Calculated properties

Q: What does harmonic transition-state theory on r²SCAN+rVV10//rev-vdW-DF2 give for the reaction Ru(EtCp)2* + O* → Ru(EtCp)* + cyclo[C(CH2CH3)(O)CHCHCHCH]* on Ru(0001) (remark: the same calculation in rev-vdW-DF2 missed its lab check on barriers; the path may rise further; only an estimate, as no saddle converged)?
A: The 200 °C forward rate constant per site at unit coverages, log10(k/s⁻¹) is 0.9, the 300 °C forward rate constant per site at unit coverages, log10(k/s⁻¹) is 2.9, the 400 °C forward rate constant per site at unit coverages, log10(k/s⁻¹) is 4.3 and the log10(k_rev/s⁻¹) at 300 °C, per site at unit coverages is -4.0.

Q: What does HSE06 on r²SCAN geometries give for an O atom (bonded to 2 In and 1 Zn; 3.91 Å from the defect) at an O vacancy (charge 0; the missing O was bonded to 2 In and 1 Ga; nearest metals Ga at 1.4 Å, In at 1.7 Å, In at 2.3 Å, Ga at 3.3 Å and Zn at 3.8 Å) in amorphous InGaZnO4 of low density (4.75 g/cm³) (remark: such values missed their lab check; a learned potential made the glass)?
A: The NQCC C_Q for ¹⁷O is 4.22 MHz.